Calculated properties

(101)-oriented O7W2 surface (I-4, No. 82) | r2SCAN | E_surf 0.63 J/m²
(10-10)-oriented FeLiO2 surface (P63mc, No. 186) | r2SCAN | E_surf 1.13 J/m²
ilmenite-type GeMgO3 (R-3, No. 148) | r2SCAN | conduction-band density of states effective mass 0.36 mₑ | density of states effective mass of holes mdh 10.88 mₑ | minimum interband spacing to the next-higher band over near-edge electron states 2.90 eV | lightest principal electron mass 0.35 mₑ | electron effective mass in the heaviest direction 0.40 mₑ | abs(Ec↑ − Ec↓) 0.00 eV
CuNbO3 (R3c, No. 161) | r2SCAN+U | E_f -2.22 eV atom⁻¹